DFT results

BaSeBr (space group Immm)
functional: PBEsol
ΔEf: -1.87 eV atom⁻¹

CIN (space group R3m, no. 160)
functional: RPA@r2SCAN
ΔEf: 0.48 eV atom⁻¹
experiment: formation enthalpy = 0.574 eV/atom (298 K)